Simulation summary

formula, space group, theory, remark, magnetic moment per atom [μ_B/atom]
rhombohedral Cr2Se3, R-3, r²SCAN, -, 1.2
BBeNaO₃, "P2₁/c, monoclinic", r²SCAN+rVV10, -, 0.0
AgCoF₅, "C2/c, monoclinic", r²SCAN+rVV10, -, 0.0
Fe₃Li₄MnO₈, "C2/m, monoclinic", r²SCAN+U, -, 0.7
F₇Ga₂Tl, "I4/mmm, tetragonal", r²SCAN, -, 0.0
BN₃U₄, "Pm-3m, cubic", r²SCAN, the magnetic order is undecided, 0.0
Li2BaGe, Pmmn, r²SCAN+rVV10, -, 0.0
Au₂Ba, "Pnma, orthorhombic", GGA-PBE, -, 0.0
Ge₂MgPr₂, "P4/mbm, tetragonal", GGA-PBE, 4f moments left out, 0.0
Tl2TcCl6, Fm-3m, r²SCAN+rVV10, -, 0.0
Si(BO3)Cl, R3, optB86b-vdW, -, 0.0
Rh₂ScSn, "Fm-3m, cubic", r²SCAN, -, 0.2